clean W(110) surface, reaction Hf(MeCp)2Me2 → C14H19Hf* + H* (by C-H scission; Hf(MeCp)2Me2 = dimethylbis(methylcyclopentadienyl)hafnium) at a full inhibitor layer of butanethiol (bound by BuSH → C4H9S* + ½ H2; 6.1 per nm²), less one molecule per cell,, 1.48 nm² surface unit cell by r2SCAN+rVV10 (remark: the reference layer relaxed to a lower form) => C–H distance between the reacting atoms in the transition state 1.65 Å, H–W distance between the reacting atoms in the transition state 2.18 Å, C–W distance between the reacting atoms in the transition state 2.71 Å